According to PBEsol on HSE06 geometries, Ru_i in corundum (alumina) (charge +3, spin 1/2, about C1 symmetry, nucleus: Al with 6 O at 1.80 to 2.12 Å, 3.49 Å from the atom with the most spin) has a quadrupole coupling eQVzz/h of ²⁷Al of 2.97 MHz and a net spin on the atom (in its Voronoi cell) of 0.003 electrons.

According to PBEsol on HSE06 geometries, Mo on Al's site in wurtzite AlN in P63mc (charge +1, spin 1, about C3v symmetry, nucleus: Al with 4 N at 1.86 to 1.92 Å, 3.0 Å from the atom with the most spin, mean of 3 alike) has a quadrupole coupling eQVzz/h of ²⁷Al of 5.89 MHz and a net spin on the atom (in its Voronoi cell) of 0.013 electrons.